First-principles data

the gas-phase reaction V(OiPr)4 → VH(OiPr)3 + Me2CO by r2SCAN-D4//PBE0-D3(BJ) (remark: not checked against measurements; the saddle lies below the separated products) → H$_{TS}$ − H$_{reactants}$ at 298 K, single step 181.1 kJ/mol
B13N2 in R-3m by rev-vdW-DF2 (remark: not checked against measurements; has imaginary modes; its phonons are doubtful) → ΔG$_f$ at T = 200 °C, p(N$_2$) = 1 bar (harmonic, reference states: α-B, N$_2$ gas) -0.177 eV per atom, ΔG$_f$ at T = 300 °C, p(N$_2$) = 1 bar (harmonic, reference states: α-B, N$_2$ gas) -0.167 eV per atom, ΔG$_f$ at T = 400 °C, p(N$_2$) = 1 bar (harmonic, reference states: α-B, N$_2$ gas) -0.157 eV per atom
the gas-phase dissociative electron attachment e⁻ + SbF4 → SbF3⁻ + F by PBE0-D3(BJ)//ωB97X-D3(BJ) (remark: not checked against measurements) → thermochemical threshold at 0 K 0.61 eV
substitutional Sn at the Nb site 1.2 Å below the Si-terminated NbSi$_2$(10$\bar{1}$2) surface, optimized geometry has Sn off its nominal site by rev-vdW-DF2 → height of Sn relative to the top atomic plane of the clean surface -0.11 angstrom, off-site relaxation distance of tin 1.17 angstrom, d$_{min}$(Sn–Si) 2.82 angstrom, d$_{min}$(Sn–Nb) 3.21 angstrom, AIM atomic charge q_Sn 0.27 e, largest atomic displacement in the host lattice 0.99 angstrom
fcc copper(111) electrodes sandwiching roughly 10 Å of melt-quenched Ta$_2$ON, lowest-energy pick from 3 small samples, bottom up, close-packed rows parallel, leads twinned with respect to each other by r2SCAN meta-GGA (remark: a learned potential made the glass) → average Bader charge per Ta atom in the interlayer 1.67 e, average Bader charge per N atom in the interlayer -1.67 e, average Bader charge per O atom in the interlayer -1.30 e
gaseous SiHCl3, name: trichlorosilane (TCS) by ωB97M-V//ωB97X-D3(BJ) → Cl 3p character of the vertically ionized orbital 100 %, hole-orbital RMS radius (vertical ionisation) 2.2 angstrom
TaP in I41md, free-standing 0.92 nm diameter [110] nanowire, 20 atoms per repeat, as Ta10P10, 300 K, current along the wire by PBEsol on rescaled r2SCAN geometries (remark: not checked against measurements) → G$_{ball}$ (ΔE$_F$ = -0.2 eV) 4.67 G₀, G$_{ball}$ (ΔE$_F$ = -0.1 eV) 4.14 G₀, G$_{ball}$ (ΔE$_F$ = +0.1 eV) 3.81 G₀, G$_{ball}$ (ΔE$_F$ = +0.2 eV) 3.35 G₀
hcp Ru in P63/mmc, Pd migration by the vacancy mechanism, path: the lowest for long-range travel, on Ru's site, paired with a vacancy of Ru by RPBE (remark: a rival form or path lies close; the same calculation in PBEsol missed its lab check) → minimum eigenvalue of ΔP$_{ij}$ = P$_{ij}$(saddle) − ⟨P$_{ij}$(ground state)⟩, averaged over orientations, P being the elastic dipole tensor (positive for expansion) 0.9 eV, middle principal value of the elastic dipole difference between the transition state and the orientational average of the ground state, positive for expansion 1.4 eV, largest eigenvalue of ΔP$_{ij}$ = P$_{ij}$(saddle) − ⟨P$_{ij}$(ground state)⟩ averaged over orientations (positive for lattice expansion) 12.6 eV
gas-phase dissociative electron attachment e⁻ + Ti(NMe2)2(OH)2 → Ti(NMe2)(OH)2 + NMe2⁻ by r2SCAN-D4//ωB97X-D3(BJ) (remark: not checked against measurements) → thermochemical threshold at 0 K 2.69 eV
thermal ALD of Rh on Rh(111) from Rh(MeCp)(chd), then H2O, doses: 10 Pa for 2 s then 100 Pa for 10 s, with 5 s purges, chd: 1,3-cyclohexadiene by a mean-field microkinetic model on r2SCAN+rVV10//rev-vdW-DF2 (worse than guessing on published processes) (remark: this model missed its lab check; the model has no sink for the precursor's carbon, so any that stays limits growth; no sign that the precursor is stable; the slab's lower magnetic state isn't used) → T$_{max}$ of the ALD window (temperature scan from 50 to 400 °C) 400 °C
ion-pair process e⁻ + PtCl(CO)$_2$ → [PtCl(CO)]⁻ + [CO]⁺ + e⁻ (gas phase) by PBE0-D3(BJ)//ωB97X-D3(BJ) (remark: not checked against measurements) → thermochemical threshold at 0 K 11.64 eV
reaction Ir(acac)3* → Ir(acac)2* + acac* on Si-terminated IrSi(011) (axes b < a < c), acac: acetylacetonate by rev-vdW-DF2 (remark: this method puts whole depositions too far uphill) → ΔE$_r$ (each adsorbed species calculated separately) -3.34 eV
Hf$_{0.75}$Zr$_{0.25}$O$_2$ with the monoclinic P21/c structure, Ga acceptors on 6.25% of the cation sublattice, O-site vacancies (1.56%) providing charge compensation, relaxed lattice parameters and positions (zero stress), one Hf$_{23}$Zr$_7$Ga$_2$O$_{63}$ SQS, no configurational averaging by r2SCAN meta-GGA (remark: not checked against measurements) → shortest pseudocubic lattice parameter 5.125 angstrom, length of the middle pseudocubic axis 5.157 angstrom, longest edge of the pseudocubic cell 5.312 angstrom
MnP-type NiSi in Pnma, (001) top surface, current in that plane and perpendicular to [010], single crystal with fully diffuse surfaces by r2SCAN + a Boltzmann size-effect model (remark: not checked against measurements; its bulk resistivity comes from a calculation that missed its lab check) → electrical resistivity as a 5 nm thin film at 295 K 13.7 μΩ-cm, electrical resistivity as a 10 nm thin film at 295 K 11.5 μΩ-cm, electrical resistivity as a 20 nm thin film at 295 K 10.1 μΩ-cm
Si(110), with one H on each top Si atom, reaction Si-H* + MoO2Cl2 → Si-MoO2Cl* + HCl (ligand exchange on a hydrogen-ended surface), 1.25 nm² cell by transition-state theory on HSE06-D3(BJ)//r2SCAN+rVV10 with a ωB97M-V cluster correction (remark: not checked against measurements) → log10 of the number of barrier crossings per second per free site from the gas at 1 Torr, 100 °C -18.4, log10 of the number of barrier crossings per second per free site from the gas at 1 Torr, 200 °C -14.3, log10 of the number of barrier crossings per second per free site from the gas at 1 Torr, 300 °C -11.6, log10 of the number of barrier crossings per second per free site from the gas at 1 Torr, 400 °C -9.7, log10 k (s⁻¹) for barrier crossing from the adsorbed state, 100 °C -12.1, log10 k (s⁻¹) for barrier crossing from the adsorbed state, 200 °C -7.0
barium palladium arsenide BaPd$_2$As$_2$ in I4/mmm by r2SCAN meta-GGA → lattice parameter a 4.528 angstrom, c-axis length 20.694 angstrom [measured: a = 4.487, c = 20.635 Å (second tetragonal structure, I4/mmm, single crystal)]